First-principles data

[rev-vdW-DF2//r²SCAN+rVV10] amorphous HfO₂ with 6.7×10¹⁴ OH/cm², reaction O-[C4H12NSi]* + HfCpCl3 → O-Hf(C5H5)Cl2* + [C4H12NSi]Cl (HfCpCl3 = trichloro(cyclopentadienyl)hafnium) at a full inhibitor layer of bis(dimethylamino)dimethylsilane (bound by SiMe2(NMe2)2 + H* → SiC4H12N* + C2H7N; 1.7 per nm²), less one molecule per cell,, surface cell area 1.19 nm² (remark: not checked against measurements; one patch of a glass that a learned potential made): transition-state energy referenced to the reactants at infinite separation = 1.15 eV, Ea from the adsorbed state = 2.13 eV, adsorbed-product state energy with respect to the isolated reactants = -0.37 eV, ΔEr for non-interacting reactants going to non-interacting products = 0.29 eV
[ωB97M-V//r²SCAN+rVV10] methyl-functionalized amorphous SiO₂ (model of SiOCH) with 2.8 Si-CH₃/nm² and 1.4 OH/nm², reaction O-H* + Ir(acac)3 → O-Ir(acac)2* + Hacac (Ir(acac)3 = tris(acetylacetonato)iridium) at a full inhibitor layer of (dimethylamino)trimethylsilane (bound by SiMe3(NMe2) + H* → SiC3H9* + C2H7N; 0.7 per nm²), surface cell area 1.45 nm² (remark: not checked against measurements; one patch of a glass that a learned potential made; the slab may have a lower form): transition-state energy referenced to the reactants at infinite separation = 1.25 eV, adsorbed-product state energy with respect to the isolated reactants = 0.39 eV, ΔEr for non-interacting reactants going to non-interacting products = 2.23 eV
[r²SCAN+rVV10] clean (0001) surface of ruthenium, reaction [C4H10O3P]H* + RuCp2 → [C4H10O3P]Ru(C5H5)* + CpH (RuCp2 = bis(cyclopentadienyl)ruthenium) at a full inhibitor layer of butylphosphonic acid (bound by BuPO3H2 → PC4H10O3* + ½ H2; 5.7 per nm²), less one molecule per cell,, surface cell area 1.57 nm² (remark: not checked against measurements; from a constrained structure, not a true saddle; the reference layer relaxed to a lower form): transition-state energy referenced to the reactants at infinite separation = 2.95 eV, Ea from the adsorbed state = 3.48 eV
[r²SCAN+rVV10] amorphous Si₃N₄ with surface densities of 4.3 NH₂ and 4.3 NH per nm², reaction N-H* + Ti(NMe2)4 → N-Ti(NMe2)3* + HNMe2 (Ti(NMe2)4 = tetrakis(dimethylamido)titanium) at a full inhibitor layer of acetic acid (bound by AcOH + NH2* → C2H3O2* + NH3; 4.3 per nm²), surface cell area 1.16 nm² (remark: not checked against measurements; its edge-sharing tetrahedra may be unusually reactive; one patch of a glass that a learned potential made; the slab has a lower form): transition-state energy referenced to the reactants at infinite separation = 0.58 eV, Ea from the adsorbed state = 1.45 eV, inhibitor-induced shift in transition-state energy (inhibited minus uninhibited surface, each at its best site) = 0.98 eV, adsorbed-product state energy with respect to the isolated reactants = 0.44 eV, ΔEr for non-interacting reactants going to non-interacting products = 0.30 eV
[r²SCAN+rVV10] amorphous Al₂O₃ with 7.2×10¹⁴ OH/cm², reaction O-[C4H12NSi]* + MoO2Cl2 → O-MoOCl2(O[C4H12NSi])* at a full inhibitor layer of bis(dimethylamino)dimethylsilane (bound by SiMe2(NMe2)2 + H* → SiC4H12N* + C2H7N; 1.8 per nm²), surface cell area 1.11 nm² (remark: not checked against measurements; one patch of a glass that a learned potential made; the slab has a lower form): transition-state energy referenced to the reactants at infinite separation = 0.60 eV, Ea from the adsorbed state = 2.10 eV, adsorbed-product state energy with respect to the isolated reactants = -1.02 eV
[optB88-vdW//r²SCAN+rVV10] clean (111) surface of copper, reaction Ru(dmbd)(CO)3 → Ru(dmbd)(CO)2* + CO* (Ru(dmbd)(CO)3 = tricarbonyl(2,3-dimethylbutadiene)ruthenium) at a full inhibitor layer of butylphosphonic acid (bound by BuPO3H2 → PC4H10O3* + ½ H2; 5.4 per nm²), less one molecule per cell,, surface cell area 1.48 nm² (remark: not checked against measurements; a higher saddle may lie on the way; the inhibitors move aside, over an unknown barrier; the reference layer relaxed to a lower form; the top may be a constrained point on the way into the layer): transition-state energy referenced to the reactants at infinite separation = 1.81 eV
[r²SCAN+rVV10] clean TiN(100) surface, reaction [C4H9O3P]H* + HfCl4 → [C4H9O3P]HfCl3* + HCl at a full inhibitor layer of butylphosphonic acid (bound by BuPO3H2 → PC4H10O3* + ½ H2; 5.6 per nm²), surface cell area 1.78 nm² (remark: not checked against measurements; from a constrained structure, not a true saddle): transition-state energy referenced to the reactants at infinite separation = 4.66 eV
[rev-vdW-DF2//r²SCAN+rVV10] clean (110) surface of tungsten, reaction Mo(NtBu)2(NMe2)2 → Mo(NtBu)2(NMe2)* + NMe2* (Mo(NtBu)2(NMe2)2 = bis(tert-butylimido)bis(dimethylamido)molybdenum) at a full inhibitor layer of 3-hexyne (bound by hexyne → C6H9* + ½ H2; 3.4 per nm²), surface cell area 1.48 nm² (remark: not checked against measurements; a higher saddle may lie on the way): transition-state energy referenced to the reactants at infinite separation = 3.40 eV, inhibitor-induced shift in transition-state energy (inhibited minus uninhibited surface, each at its best site) = 8.15 eV
[r²SCAN on r²SCAN+rVV10 geometries] amorphous-phase Al₂SiO₅, reaction Si-O + NH3 → Si-NH2 + H-O of one molecule with one Si-O bond, lowest of all such bonds tested (remark: barely checked against measurements; a learned potential made the glass; probably about 0.2 eV too low, to judge by coupled cluster on molecules; the search is unsure in glasses with a metal; the attacked bond doesn't fully break): transition state energy ETS (referenced to the free gas and pristine glass) = 0.81 eV
[r²SCAN+rVV10] a-SiCN:H with 39 at.% H (modeled as Si₃₆N₂₂C₂₈H₅₄), reaction Si-CH3 + H2 → Si-H + CH4 of one molecule with one Si-CH3 bond, at a representative 1.88 Å Si–C bond, with the attacked Si coordinated by 4 C, and the leaving C by 3 H and 1 Si at 107°, 113° and 115° to that bond (remark: barely checked against measurements; the glass is a bond-switching model; other bonds change too; probably about 0.2 eV too low, to judge by coupled cluster on molecules): transition state energy ETS (referenced to the free gas and pristine glass) = 2.93 eV, transition-state energy above the molecule's lowest state beside the bond = 3.04 eV
[r²SCAN+rVV10] a-WO₃ with 4.1 OH/nm² (W native oxide model), reaction O-H* + MoO2Cl2 → O-MoO2Cl* + HCl at a full inhibitor layer of (dimethylamino)trimethylsilane (bound by SiMe3(NMe2) + H* → SiC3H9* + C2H7N; 2.7 per nm²), less one molecule per cell,, surface cell area 1.46 nm² (remark: not checked against measurements; one patch of a glass that a learned potential made): transition-state energy referenced to the reactants at infinite separation = 0.58 eV, Ea from the adsorbed state = 1.33 eV, inhibitor-induced shift in transition-state energy (inhibited minus uninhibited surface, each at its best site) = 0.87 eV, adsorbed-product state energy with respect to the isolated reactants = 0.30 eV, ΔEr for non-interacting reactants going to non-interacting products = 0.64 eV